First-principles data

RhAlLa$_{2}$O$_{6}$ (Pmc2$_{1}$)
functional: r2SCAN
density: 7.14 g/cm3
energy above the convex hull of competing phases: 20 meV/atom
cohesive energy of the solid: 6.38 eV per atom

SnTi$_{3}$O$_{8}$ (P2)
functional: r2SCAN+U
volume: 10.7 Å3/atom

Ga$_{16}$Ni$_{7}$SeS$_{32}$ (C2/m)
functional: r2SCAN+rVV10
density: 3.96 g/cm3
energy above the convex hull of competing phases: 51 meV/atom
cohesive energy of the solid: 3.97 eV per atom

K2Si4O9 (P-1)
functional: HSE06
calculated bandgap energy: 5.81 eV

MgPr$_{11}$SrBr$_{35}$ (Pm)
functional: HSE06
remark: 4f levels left out
calculated E$_{gap}$ with SO coupling: 2.19 eV

Ca12Te4O25 (P1)
functional: r2SCAN
shear modulus of elasticity: 50 GPa
E: 129 GPa

MnAl2Si (P63/mmc), (10-10) surface
functional: r2SCAN
surface energy per unit area: 1.46 J m⁻²

Nb$_{8}$CuSi$_{2}$S$_{16}$F$_{6}$ (P-3m1)
functional: vdW-DF3-opt2
volume: 18.6 Å3/atom

Al$_{6}$Os$_{2}$Ni$_{3}$ (Immm)
functional: r2SCAN
shear modulus of elasticity: 106 GPa
E: 265 GPa

Ga$_{7}$Ni$_{24}$Fe (Pm-3m)
functional: r2SCAN
shear modulus of elasticity: 93 GPa
E: 243 GPa

CaGe (Pnma)
functional: r2SCAN
volume: 24.6 Å3/atom

Cs$_{4}$GeTe$_{4}$ (P-43n)
functional: r2SCAN+rVV10
density: 4.26 g/cm3
energy above the convex hull of competing phases: 9 meV/atom
cohesive energy of the solid: 2.93 eV per atom